Relaxed structures from a DFT study of these cases:
- a regular Ge-Ge bond with added NH near the interface of nitrided GeO2 on Ge(001)
- a regular Ge-Ge bond near the interface of nitrided GeO2 on Ge(001)

They can include metastable forms and reference structures, such as a clean host or a free molecule. Learned potentials proposed many of the starting structures, and made any amorphous part.

A periodic cell (Ge125H5N9O56, charge +1, net moment 1 μB), relaxed in r2SCAN:
195
Lattice="11.3532 0 0 0 11.3532 0 0.4159 -0.037 28.0251" pbc="T T T"
O 5.628 5.489 0.13
O 5.499 0.156 0.229
H 8.114 4.266 0.239
O 0.193 6.368 0.237
Ge 10.492 3.842 0.328
Ge 6.864 6.616 0.793
Ge 4.522 10.103 0.758
Ge 1.249 0.917 0.868
Ge 10.643 10.68 0.923
N 8.647 3.906 1.042
Ge 4.401 4.485 0.978
Ge 1.556 7.229 1.074
Ge 7.641 2.116 1.164
Ge 5.888 8.541 2.072
Ge 0.317 2.74 2.241
Ge 8.853 0.272 2.29
Ge 8.342 5.436 2.345
Ge 0.105 8.758 2.255
Ge 2.952 11.233 2.274
Ge 5.692 2.902 2.369
Ge 2.956 5.774 2.412
Ge 10.052 7.032 3.476
Ge 7.355 9.988 3.497
Ge 4.356 1.344 3.674
Ge 1.616 4.22 3.702
Ge 4.46 7.221 3.685
Ge 10.173 1.561 3.829
Ge 1.564 9.937 3.817
Ge 7.064 4.202 3.95
Ge 0.134 5.671 5.017
Ge 8.686 8.498 4.975
Ge 5.877 11.309 5.019
Ge 3.001 2.799 5.136
Ge 0.19 0.059 5.193
Ge 8.664 2.87 5.23
Ge 5.765 5.784 5.213
Ge 3.02 8.532 5.166
Ge 7.25 1.363 6.527
Ge 1.575 7.052 6.494
Ge 7.269 7.182 6.529
Ge 10.095 9.91 6.485
Ge 4.456 9.96 6.531
Ge 1.588 1.446 6.612
Ge 4.377 4.265 6.555
Ge 10.095 4.331 6.554
Ge 5.837 2.831 7.916
Ge 8.682 5.751 7.941
Ge 0.175 8.498 7.9
Ge 8.677 11.315 7.94
Ge 3.031 0.007 7.958
Ge 0.145 2.879 7.977
Ge 2.96 5.657 7.977
Ge 5.839 8.545 7.978
Ge 7.254 4.286 9.302
Ge 1.612 9.893 9.337
Ge 4.428 1.429 9.362
Ge 10.079 1.422 9.375
Ge 1.564 4.255 9.417
Ge 4.409 7.089 9.383
Ge 10.117 7.128 9.366
Ge 7.269 9.941 9.389
Ge 0.183 11.307 10.733
Ge 5.844 0.017 10.767
Ge 3.005 2.815 10.787
Ge 8.638 2.899 10.755
Ge 0.163 5.71 10.791
Ge 5.849 5.654 10.774
Ge 3.003 8.503 10.832
Ge 8.689 8.518 10.783
Ge 1.61 1.337 12.166
Ge 7.192 1.493 12.164
Ge 4.431 4.224 12.196
Ge 10.057 4.332 12.18
Ge 7.283 7.083 12.189
Ge 4.478 9.938 12.214
Ge 10.125 9.911 12.187
Ge 1.575 7.07 12.265
Ge 8.671 0.075 13.445
Ge 11.466 2.794 13.425
Ge 3.074 -0.019 13.65
Ge 3.039 5.606 13.624
Ge 5.9 8.491 13.623
Ge 5.763 2.811 13.704
Ge 8.685 5.756 13.697
Ge 11.471 8.464 13.688
Ge 10.044 1.462 14.879
Ge 1.52 4.092 14.863
Ge 7.356 10.032 14.909
Ge 7.275 4.234 15.005
Ge 4.475 7.053 15.025
Ge 1.635 9.887 14.992
Ge 4.381 1.371 15.248
Ge 9.995 7.2 15.296
Ge 11.559 0.084 16.162
Ge 0.337 5.683 16.252
Ge 2.749 8.136 16.349
Ge 8.719 2.864 16.362
Ge 6.032 5.774 16.425
Ge 2.52 2.54 16.512
Ge 9.055 9.255 16.503
Ge 5.973 11.271 16.497
O 1.695 6.75 16.561
O 7.286 6.955 16.939
N 1.221 1.322 17.197
H 9.646 3.714 17.223
N 10.449 10.313 17.19
O 4.929 10.19 17.456
Ge 7.231 1.58 17.789
O 11.53 4.762 17.794
N 2.956 3.611 18.005
O 5.401 5.227 17.987
O 5.684 2.432 18.082
O 3.139 8.254 18.061
N 8.074 9.367 18.096
Ge 7.319 7.761 18.516
Ge 4.688 3.758 18.611
Ge 4.53 9.034 18.713
Ge 11.09 9.622 18.79
O 1.366 10.252 18.826
Ge 1.535 0.649 18.852
Ge 1.555 4.447 18.855
O 11.206 7.878 18.862
O 5.703 7.826 19.13
O 3.188 0.967 19.31
N 8.181 1.111 19.341
Ge 8.412 10.6 19.476
O 1.902 5.992 19.59
O 8.326 6.88 19.604
O 8.546 4.016 19.81
O 0.386 0.959 20.128
O 10.008 10.168 20.072
Ge 0.5 6.877 20.153
O 0.998 3.585 20.262
O 4.135 9.704 20.268
O 4.791 3.779 20.361
O 7.136 10.027 20.516
Ge 3.895 0.013 20.602
Ge 8.445 2.441 20.642
Ge 8.882 5.569 20.575
O 10.595 5.835 20.808
O 5.392 0.856 20.872
Ge 11.621 2.328 21.191
Ge 5.384 2.521 21.433
O 1.152 7.868 21.43
O 9.919 2.397 21.615
O 7.094 2.691 21.778
O 2.876 0.084 22.009
O 8.084 5.613 22.148
Ge 7.14 9.874 22.246
O 8.165 8.465 22.513
O 1.209 2.242 22.685
O 4.199 2.58 22.751
H 5.742 9.851 22.807
O 8.094 11.21 22.9
Ge 2.789 1.538 22.982
O 5.769 7.203 23.026
Ge 7.508 6.966 23.081
Ge 1.538 7.439 23.065
O 1.62 5.667 23.307
O 3.113 8.087 23.494
O 11.576 8.261 23.909
Ge 4.507 7.297 24.217
O 2.986 0.93 24.61
O 4.194 5.62 24.629
Ge 8.445 11.293 24.601
O 9.208 1.492 24.838
Ge 2.515 5.16 24.758
O 7.917 6.851 24.765
Ge 11.059 9.407 25.117
O 9.37 9.872 25.074
O 0.457 10.996 25.171
O 2.551 3.496 25.294
O 6.891 11.243 25.471
H 7.218 4.032 25.737
O 4.942 8.194 25.668
Ge 2.043 0.036 25.783
N 8.222 4.155 25.825
O 10.456 5.76 25.852
Ge 8.704 5.878 25.947
O 1.868 6.355 25.867
O 2.624 9.774 26.099
O 5.082 2.019 26.201
Ge 9.015 2.561 26.203
Ge 3.433 2.576 26.56
Ge 11.69 6.75 26.577
O 11.283 8.451 26.585
Ge 6.364 0.947 26.772
Ge 3.922 8.912 26.913
O 10.57 2.65 27.01
N 2.298 1.225 27.152
N 7.831 1.815 27.379
O 8.387 6.762 27.441
H 10.465 10.384 27.577
O 3.64 3.741 27.865
O 3.184 7.639 27.889

A periodic cell (Ge125H5N9O56, charge +2), relaxed in r2SCAN:
195
Lattice="11.3532 0 0 0 11.3532 0 0.4159 -0.037 28.0251" pbc="T T T"
O 5.652 5.454 0.101
O 10.677 5.737 0.158
O 5.63 0.235 0.289
H 8.088 4.291 0.271
Ge 10.426 3.975 0.429
Ge 6.865 6.634 0.706
Ge 1.272 0.943 0.839
Ge 4.609 10.197 0.761
Ge 10.665 10.697 0.879
Ge 4.468 4.437 0.975
Ge 1.828 7.287 0.996
N 8.63 3.953 1.077
Ge 7.686 2.117 1.186
Ge 5.93 8.567 2.025
Ge 0.084 8.679 2.085
Ge 0.368 2.808 2.164
Ge 2.972 11.261 2.245
Ge 8.895 0.269 2.29
Ge 8.303 5.505 2.345
Ge 5.737 2.882 2.384
Ge 3.046 5.744 2.403
Ge 10.06 7.017 3.442
Ge 7.384 9.997 3.486
Ge 4.373 1.347 3.673
Ge 1.633 4.254 3.688
Ge 4.515 7.261 3.666
Ge 1.59 9.868 3.704
Ge 10.215 1.611 3.776
Ge 7.072 4.223 3.95
Ge 0.146 5.687 5.005
Ge 8.723 8.516 4.952
Ge 5.896 11.312 5.008
Ge 0.219 0.045 5.097
Ge 3.018 2.813 5.116
Ge 3.037 8.535 5.135
Ge 8.691 2.887 5.203
Ge 5.774 5.794 5.213
Ge 7.273 1.377 6.503
Ge 4.382 4.278 6.549
Ge 10.114 4.334 6.542
Ge 1.593 7.064 6.477
Ge 7.298 7.192 6.508
Ge 10.122 9.938 6.45
Ge 4.472 9.964 6.513
Ge 1.607 1.424 6.563
Ge 3.048 0.011 7.938
Ge 5.854 2.84 7.897
Ge 0.163 2.861 7.945
Ge 8.698 5.754 7.927
Ge 0.193 8.518 7.876
Ge 8.696 11.328 7.918
Ge 2.966 5.666 7.971
Ge 5.857 8.547 7.958
Ge 4.443 1.434 9.343
Ge 7.267 4.292 9.292
Ge 10.133 7.141 9.344
Ge 1.628 9.902 9.325
Ge 10.092 1.426 9.364
Ge 1.574 4.247 9.397
Ge 4.424 7.094 9.372
Ge 7.286 9.949 9.369
Ge 8.65 2.902 10.746
Ge 0.195 11.311 10.725
Ge 5.857 0.02 10.751
Ge 3.018 2.815 10.773
Ge 0.17 5.707 10.769
Ge 5.859 5.656 10.766
Ge 3.017 8.509 10.82
Ge 8.701 8.522 10.768
Ge 1.621 1.341 12.159
Ge 7.203 1.494 12.155
Ge 4.44 4.224 12.188
Ge 10.067 4.336 12.174
Ge 1.582 7.069 12.248
Ge 7.294 7.087 12.18
Ge 4.492 9.943 12.206
Ge 10.136 9.912 12.179
Ge 8.679 0.073 13.438
Ge 11.475 2.795 13.421
Ge 3.085 -0.014 13.644
Ge 3.037 5.602 13.61
Ge 5.91 8.492 13.618
Ge 5.773 2.811 13.701
Ge 8.694 5.76 13.692
Ge 11.479 8.461 13.682
Ge 10.052 1.457 14.874
Ge 1.522 4.097 14.865
Ge 7.363 10.035 14.909
Ge 7.285 4.236 15.003
Ge 4.473 7.048 15.007
Ge 1.647 9.886 14.985
Ge 4.386 1.375 15.251
Ge 9.996 7.204 15.299
Ge 11.57 0.08 16.16
Ge 0.338 5.684 16.259
Ge 2.759 8.132 16.344
Ge 8.726 2.859 16.359
Ge 6.027 5.775 16.414
Ge 2.526 2.55 16.519
Ge 9.061 9.266 16.514
Ge 5.975 11.268 16.499
O 1.69 6.759 16.56
O 7.251 6.997 16.907
N 1.231 1.321 17.191
H 9.66 3.705 17.215
N 10.471 10.302 17.195
O 4.94 10.172 17.451
Ge 7.236 1.576 17.789
O 11.538 4.767 17.803
N 2.962 3.624 18.015
O 5.412 5.234 17.986
O 5.692 2.439 18.069
O 3.164 8.225 18.055
N 8.074 9.38 18.108
Ge 7.32 7.766 18.499
Ge 4.701 3.763 18.613
Ge 4.54 9.021 18.716
Ge 1.546 0.648 18.846
Ge 11.109 9.617 18.801
O 1.386 10.248 18.826
Ge 1.56 4.458 18.872
O 11.211 7.874 18.91
O 5.728 7.837 19.169
O 3.199 0.969 19.299
N 8.186 1.102 19.34
O 8.367 6.856 19.524
Ge 8.428 10.598 19.496
O 1.876 5.998 19.638
O 8.528 3.994 19.796
O 0.392 0.964 20.115
O 10.03 10.173 20.078
Ge 0.459 6.855 20.208
O 1.007 3.591 20.28
O 4.136 9.697 20.263
O 4.817 3.775 20.365
Ge 8.838 5.556 20.55
Ge 3.903 0.009 20.587
Ge 8.45 2.427 20.639
O 7.2 10.041 20.6
O 5.403 0.846 20.851
O 10.543 5.817 20.853
Ge 11.625 2.322 21.189
Ge 5.398 2.504 21.428
O 1.083 7.82 21.523
O 9.923 2.393 21.613
O 7.108 2.651 21.792
O 2.882 0.079 21.993
O 7.924 5.605 22.061
Ge 7.207 9.906 22.329
O 8.089 8.406 22.612
O 1.21 2.226 22.688
O 4.219 2.552 22.754
O 5.541 7.211 22.868
H 5.811 9.979 22.898
Ge 2.793 1.527 22.969
Ge 7.277 6.926 22.986
O 8.273 11.143 23.007
Ge 1.464 7.468 23.168
O 1.573 5.736 23.579
O 2.998 8.179 23.619
O 11.523 8.287 24.021
Ge 4.455 7.409 24.215
O 2.961 0.883 24.595
O 7.398 6.664 24.707
Ge 8.559 11.252 24.717
O 4.111 5.843 24.931
O 9.405 1.411 24.978
Ge 2.488 5.211 24.995
O 2.692 3.496 25.28
Ge 11.045 9.301 25.339
O 9.36 9.792 25.303
O 10.193 5.948 25.405
O 0.419 10.908 25.368
H 7.153 3.877 25.489
O 5.038 8.429 25.536
O 6.965 11.286 25.512
N 8.139 4.081 25.616
Ge 2.041 0.022 25.799
Ge 8.473 5.834 25.76
O 5.135 2.008 26.221
Ge 9.072 2.637 26.174
O 2.616 9.774 26.217
O 1.635 5.98 26.341
Ge 3.485 2.564 26.571
Ge 11.332 6.483 26.595
Ge 6.459 1 26.802
O 11.272 8.237 26.762
O 10.616 3.111 26.898
Ge 4.077 9.055 26.86
N 2.319 1.238 27.137
O 8.337 6.69 27.308
N 7.934 1.877 27.396
H 10.442 10.444 27.545
O 3.667 3.703 27.905
O 3.472 7.689 27.873

A periodic cell (Ge125H5N9O56), relaxed in r2SCAN:
195
Lattice="11.3532 0 0 0 11.3532 0 0.4159 -0.037 28.0251" pbc="T T T"
Ge 10.525 3.938 0.102
O 5.646 5.503 0.139
O 5.453 0.185 0.248
H 8.097 4.253 0.232
O 0.143 6.548 0.293
Ge 6.899 6.615 0.798
Ge 4.513 10.11 0.779
Ge 1.232 0.992 0.91
Ge 10.664 10.711 0.945
N 8.655 3.891 1.016
Ge 4.416 4.501 0.987
Ge 1.577 7.295 1.095
Ge 7.671 2.139 1.16
Ge 5.907 8.546 2.071
Ge 0.202 2.864 2.151
Ge 8.869 0.297 2.302
Ge 8.381 5.397 2.312
Ge 0.126 8.799 2.296
Ge 2.936 11.254 2.278
Ge 5.709 2.896 2.364
Ge 2.947 5.776 2.414
Ge 10.077 7.024 3.463
Ge 7.377 9.998 3.493
Ge 4.367 1.347 3.672
Ge 1.603 4.183 3.673
Ge 4.467 7.22 3.675
Ge 10.216 1.595 3.815
Ge 7.083 4.204 3.939
Ge 1.579 9.968 3.852
Ge 0.16 5.661 5.005
Ge 8.705 8.494 4.964
Ge 5.891 11.313 5.014
Ge 3.01 2.808 5.124
Ge 0.188 0.084 5.205
Ge 8.681 2.868 5.221
Ge 5.781 5.787 5.202
Ge 3.035 8.536 5.167
Ge 7.266 1.367 6.522
Ge 4.392 4.263 6.544
Ge 10.106 4.336 6.546
Ge 1.586 7.049 6.487
Ge 7.282 7.185 6.522
Ge 10.109 9.912 6.482
Ge 4.471 9.964 6.53
Ge 1.603 1.459 6.614
Ge 5.849 2.83 7.91
Ge 8.693 5.752 7.935
Ge 0.187 8.495 7.895
Ge 8.686 11.313 7.936
Ge 3.041 0.01 7.955
Ge 0.154 2.886 7.975
Ge 2.974 5.655 7.969
Ge 5.852 8.546 7.974
Ge 7.266 4.284 9.298
Ge 1.623 9.892 9.332
Ge 4.439 1.428 9.358
Ge 10.09 1.421 9.369
Ge 1.576 4.258 9.414
Ge 4.42 7.087 9.377
Ge 10.128 7.128 9.362
Ge 7.28 9.941 9.388
Ge 0.192 11.304 10.728
Ge 5.851 0.015 10.765
Ge 3.013 2.813 10.783
Ge 8.647 2.895 10.751
Ge 0.172 5.708 10.79
Ge 5.859 5.651 10.769
Ge 3.012 8.5 10.826
Ge 8.698 8.515 10.781
Ge 1.617 1.333 12.162
Ge 7.2 1.489 12.162
Ge 4.44 4.221 12.191
Ge 10.066 4.327 12.178
Ge 7.291 7.078 12.186
Ge 4.485 9.933 12.211
Ge 10.133 9.909 12.184
Ge 1.582 7.068 12.262
Ge 8.677 0.07 13.445
Ge 11.471 2.786 13.423
Ge 3.046 5.6 13.619
Ge 5.906 8.485 13.621
Ge 3.078 11.328 13.648
Ge 5.77 2.805 13.702
Ge 8.691 5.749 13.695
Ge 11.476 8.46 13.685
Ge 10.049 1.456 14.881
Ge 1.528 4.085 14.859
Ge 7.361 10.024 14.909
Ge 7.281 4.227 15.007
Ge 4.479 7.046 15.024
Ge 1.639 9.881 14.992
Ge 4.385 1.364 15.245
Ge 9.999 7.195 15.292
Ge 11.56 0.073 16.163
Ge 0.342 5.676 16.242
Ge 2.752 8.128 16.347
Ge 8.721 2.854 16.368
Ge 6.033 5.765 16.424
Ge 2.522 2.53 16.511
Ge 9.056 9.245 16.506
Ge 5.974 11.263 16.493
O 1.698 6.742 16.566
O 7.286 6.946 16.942
N 1.221 1.312 17.199
H 9.644 3.704 17.231
N 10.451 10.303 17.193
O 4.928 10.186 17.458
Ge 7.232 1.565 17.792
O 11.53 4.751 17.781
N 2.956 3.601 18.005
O 5.4 5.215 17.986
O 5.686 2.421 18.082
O 3.137 8.249 18.061
N 8.074 9.357 18.1
Ge 7.316 7.752 18.518
Ge 4.689 3.747 18.611
Ge 4.527 9.03 18.714
Ge 1.55 4.435 18.848
Ge 11.089 9.609 18.793
O 1.365 10.241 18.828
Ge 1.532 0.639 18.855
O 11.2 7.864 18.866
O 5.696 7.816 19.125
O 3.184 0.958 19.314
N 8.172 1.092 19.351
Ge 8.406 10.582 19.49
O 1.891 5.977 19.59
O 8.318 6.866 19.605
O 8.54 4.002 19.815
O 0.382 0.943 20.13
O 10.008 10.154 20.076
O 0.976 3.567 20.244
Ge 0.491 6.862 20.162
O 4.129 9.698 20.268
O 4.794 3.768 20.36
O 7.143 9.982 20.528
Ge 3.889 0.006 20.61
Ge 8.438 2.427 20.648
Ge 8.867 5.558 20.585
O 10.581 5.822 20.812
O 5.389 0.844 20.869
Ge 11.615 2.314 21.191
Ge 5.379 2.508 21.436
O 1.155 7.853 21.425
O 9.914 2.38 21.615
O 7.089 2.678 21.782
O 2.869 0.082 22.014
O 8.053 5.594 22.145
Ge 7.115 9.833 22.262
O 8.131 8.425 22.569
O 1.206 2.244 22.678
O 4.193 2.571 22.746
H 5.702 9.818 22.786
O 8.051 11.175 22.914
Ge 2.781 1.533 22.996
O 5.71 7.192 22.988
Ge 7.442 6.923 23.099
Ge 1.512 7.465 23.081
O 1.579 5.697 23.353
O 3.089 8.104 23.504
O 11.565 8.364 23.851
Ge 4.481 7.304 24.221
O 2.973 0.936 24.617
O 4.16 5.634 24.64
Ge 8.403 11.269 24.619
O 9.144 1.478 24.811
Ge 2.482 5.176 24.799
O 7.724 6.715 24.794
Ge 11.062 9.449 25.118
O 9.359 9.869 25.086
O 0.45 11.043 25.181
O 2.541 3.5 25.297
O 6.857 11.215 25.499
H 7.321 4.003 25.739
O 10.441 5.988 25.67
O 4.937 8.215 25.654
Ge 2.034 0.061 25.815
N 8.324 4.128 25.851
Ge 8.716 5.876 25.941
O 1.85 6.334 25.943
O 2.639 9.801 26.091
O 5.066 2.018 26.181
Ge 9.048 2.491 26.233
Ge 3.43 2.592 26.574
Ge 11.666 6.794 26.613
O 11.355 8.52 26.575
Ge 6.337 0.952 26.786
Ge 3.931 8.939 26.915
O 10.553 2.408 27.094
N 2.31 1.241 27.18
N 7.799 1.815 27.384
O 8.414 6.767 27.435
H 10.475 10.375 27.613
O 3.663 3.771 27.856
O 3.206 7.661 27.894

A periodic cell (Ge125H5N9O56), relaxed in r2SCAN:
195
Lattice="11.3532 0 0 0 11.3532 0 0.4159 -0.037 28.0251" pbc="T T T"
O 5.421 0.135 0.145
O 5.608 5.531 0.173
O 0.274 6.299 0.184
H 10.178 5.57 0.739
Ge 9.713 3.266 0.834
Ge 6.813 6.707 0.803
Ge 4.466 10.117 0.771
Ge 1.218 0.908 0.871
N 9.337 5.025 0.948
Ge 4.453 4.433 0.983
Ge 10.652 10.605 0.958
Ge 7.703 1.886 1.122
Ge 1.592 7.159 1.067
Ge 5.806 8.557 2.081
Ge 0.233 2.668 2.228
Ge 8.785 0.065 2.32
Ge 5.831 2.869 2.307
Ge 0.178 8.726 2.278
Ge 2.942 11.284 2.272
Ge 2.965 5.692 2.416
Ge 8.443 5.783 2.358
Ge 4.388 1.397 3.638
Ge 10.05 7.196 3.614
Ge 7.3 9.901 3.572
Ge 1.524 4.201 3.674
Ge 4.44 7.181 3.685
Ge 10.153 1.425 3.815
Ge 7.213 4.253 3.8
Ge 1.609 9.94 3.822
Ge 0.107 5.692 5.027
Ge 5.855 11.323 5.016
Ge 2.975 2.812 5.095
Ge 5.826 5.741 5.14
Ge 8.67 8.552 5.106
Ge 0.188 0.011 5.21
Ge 8.695 2.851 5.161
Ge 3.032 8.512 5.172
Ge 7.253 1.388 6.495
Ge 4.389 4.271 6.501
Ge 10.089 4.306 6.539
Ge 1.569 7.052 6.498
Ge 7.261 7.141 6.546
Ge 4.46 9.954 6.531
Ge 1.592 1.435 6.589
Ge 10.093 9.94 6.56
Ge 3.025 -0.003 7.95
Ge 5.826 2.831 7.889
Ge 8.677 5.716 7.944
Ge 0.168 8.486 7.921
Ge 8.669 0.01 7.958
Ge 0.154 2.873 7.962
Ge 2.98 5.66 7.954
Ge 5.841 8.534 7.976
Ge 4.427 1.422 9.345
Ge 7.238 4.271 9.302
Ge 1.607 9.892 9.341
Ge 10.08 1.443 9.387
Ge 1.578 4.254 9.394
Ge 4.406 7.091 9.383
Ge 10.109 7.105 9.366
Ge 7.271 9.945 9.379
Ge 0.178 11.309 10.733
Ge 5.84 0.013 10.758
Ge 3.007 2.81 10.774
Ge 8.63 2.904 10.764
Ge 0.17 5.698 10.782
Ge 5.845 5.652 10.771
Ge 2.999 8.503 10.832
Ge 8.688 8.514 10.774
Ge 1.609 1.339 12.16
Ge 7.188 1.487 12.162
Ge 4.427 4.219 12.19
Ge 10.057 4.334 12.179
Ge 7.279 7.084 12.184
Ge 4.475 9.938 12.211
Ge 10.123 9.906 12.183
Ge 1.569 7.067 12.259
Ge 8.665 0.068 13.441
Ge 11.463 2.792 13.422
Ge 3.071 -0.018 13.647
Ge 3.03 5.6 13.613
Ge 5.895 8.49 13.62
Ge 5.761 2.808 13.703
Ge 8.684 5.762 13.694
Ge 11.468 8.462 13.687
Ge 10.041 1.457 14.872
Ge 1.515 4.093 14.861
Ge 7.35 10.029 14.909
Ge 7.274 4.236 15.001
Ge 4.464 7.047 15.013
Ge 1.635 9.886 14.991
Ge 4.377 1.371 15.249
Ge 9.989 7.203 15.295
Ge 11.556 0.083 16.158
Ge 0.332 5.685 16.247
Ge 2.75 8.133 16.348
Ge 8.717 2.861 16.356
Ge 6.022 5.777 16.414
Ge 2.515 2.542 16.51
Ge 9.049 9.257 16.503
Ge 5.97 11.271 16.496
O 1.683 6.758 16.567
O 7.252 6.986 16.917
N 1.214 1.324 17.195
H 9.645 3.707 17.219
N 10.447 10.312 17.187
O 4.934 10.182 17.458
Ge 7.229 1.581 17.786
O 11.526 4.76 17.787
N 2.953 3.616 18.002
O 5.396 5.235 17.983
O 5.685 2.442 18.071
O 3.153 8.239 18.059
N 8.069 9.373 18.097
Ge 7.315 7.764 18.507
Ge 4.686 3.764 18.607
Ge 4.534 9.03 18.719
Ge 1.533 0.648 18.847
Ge 11.088 9.62 18.786
O 1.366 10.25 18.815
Ge 1.55 4.45 18.852
O 11.206 7.877 18.863
O 5.712 7.832 19.154
O 3.19 0.961 19.291
N 8.18 1.114 19.337
O 8.357 6.852 19.533
Ge 8.408 10.603 19.48
O 1.892 5.992 19.591
O 8.54 4.011 19.806
O 0.39 0.954 20.128
O 10.009 10.171 20.067
O 0.992 3.576 20.25
Ge 0.491 6.877 20.163
O 4.129 9.706 20.266
O 4.792 3.783 20.357
O 7.142 10.042 20.533
Ge 3.893 0.018 20.595
Ge 8.44 2.44 20.642
Ge 8.869 5.57 20.567
O 10.584 5.831 20.808
O 5.388 0.865 20.856
Ge 11.618 2.325 21.189
Ge 5.378 2.525 21.432
O 1.141 7.872 21.432
O 9.917 2.396 21.608
O 7.089 2.688 21.778
O 2.864 0.094 21.99
O 8.037 5.623 22.112
Ge 7.194 9.891 22.268
O 8.184 8.452 22.487
O 1.204 2.247 22.68
O 4.189 2.579 22.743
H 5.806 9.894 22.854
O 8.186 11.22 22.88
Ge 2.78 1.534 22.985
O 5.768 7.232 23.025
Ge 7.507 6.972 23.09
Ge 1.528 7.441 23.073
O 1.634 5.66 23.258
O 3.106 8.094 23.482
O 11.562 8.278 23.895
Ge 4.501 7.31 24.215
Ge 8.473 -0.004 24.6
O 2.971 0.907 24.598
O 4.187 5.628 24.612
Ge 2.51 5.152 24.726
O 7.935 6.856 24.75
O 9.214 1.558 24.854
Ge 11.047 9.404 25.13
O 9.369 9.908 25.091
O 0.453 10.991 25.18
O 2.55 3.494 25.277
O 6.861 11.261 25.359
H 7.114 4.091 25.658
O 4.932 8.202 25.667
Ge 2.039 0.026 25.793
N 8.113 4.2 25.792
O 1.825 6.377 25.775
O 10.373 5.799 25.89
Ge 8.623 5.907 26.034
O 5.052 2.011 26.14
O 2.623 9.765 26.098
Ge 8.931 2.638 26.219
Ge 3.421 2.576 26.56
Ge 11.671 6.725 26.556
O 11.293 8.437 26.586
Ge 6.323 0.918 26.701
Ge 3.908 8.894 26.928
O 10.426 2.884 27.107
N 2.284 1.223 27.152
N 7.804 1.718 27.327
O 8.181 6.974 27.368
H 10.481 10.302 27.61
O 3.673 3.736 27.855
O 3.173 7.587 27.85
